First-principles data

According to Boltzmann equation in r²SCAN+U, HfVO4 [#12] has a relative contribution of phonon coherences to the lattice thermal conductivity at 300 K (BTE, r2SCAN+U) of 4.35 % and a mean fractional phonon linewidth ⟨Γ/ω⟩ at T = 300 K from r²SCAN+U of 2.3 %.